intermetallic BaYPt [P4/nmm, no. 129] was studied in r2SCAN meta-GGA, where its interband ε2 at 3 eV equals 7.0 and its interband ε2 at 5 eV equals 6.9.
intermetallic NbPd6Au [P4/mmm, no. 123] was studied in r2SCAN meta-GGA, where its interband ε2 at 0.5 eV equals 25, its interband ε2 at 0.75 eV equals 24, its interband ε2 at 1 eV equals 26, its interband ε2 at 1.25 eV equals 33, its interband ε2 at 1.5 eV equals 45 and its interband ε2 at 2 eV equals 40.
Within r2SCAN meta-GGA, Cu2FeSiS4 [I-42m, no. 121] is found to have an energy offset ΔE to the next same-spin valence band of 0.01 eV.
Au3TiTe4 [P-43m] was studied in r2SCAN+rVV10, where its bulk modulus B equals 27 GPa.
Tl3Tb2DyTe6 [C2/m] was studied in HSE06 hybrid DFT (remark: 4f levels left out), where its calculated electronic band gap equals 0.94 eV.
intermetallic TiTaZn2 [P4/mmm, no. 123] was studied in r2SCAN meta-GGA, where its Ti-projected spin moment magnitude from a calculation with spin-orbit coupling equals 0.74 Bohr magnetons and its net spin magnetic moment including spin–orbit interaction equals 0.88 μB per formula unit.
intermetallic Y3Mg3Cu2Ga [P-62m, no. 189] was studied in r2SCAN meta-GGA, where its bandwidth of hyperbolic dispersion equals 0.00 eV and its absorptive part ε2 of the interband dielectric function averaged from 800 to 2500 nm equals 36.
Ba2Rh2Sb [C2/c] was studied in r2SCAN+rVV10, where its bulk modulus B equals 64 GPa.
Within r2SCAN meta-GGA, Ba3Ca4Au4 [Immm] is found to have a free-carrier plasma energy without interband screening of 2.55 eV, an unscreened plasma energy (minimum over polarisation directions) of 2.38 eV, an energy of the lowest-lying plasmon of 3.51 eV, an above-plasmon transparency window width of 0.00 eV, a negative of the ratio of the real to the imaginary part of the permittivity at 633 nm of 1.1 and a solar absorptance at zero transmittance of 36 %.
barium oxide (BaO) [P63/mmc, no. 194] was studied in r2SCAN+rVV10, where its shortest Ba–O bond length equals 2.61 angstrom.
potassium lead antimonide (KPbSb) [P63mc, no. 186] was studied in r2SCAN + spin-orbit coupling, where its spin-splitting energy ΔE (VB) equals 230 meV and its spin splitting ΔCB equals 400 meV.
Within HSE06 hybrid DFT, lithium yttrium manganese sulfide (Li3Y3MnS8) [R-3m, no. 166] is found to have a calculated electronic band gap of 1.21 eV.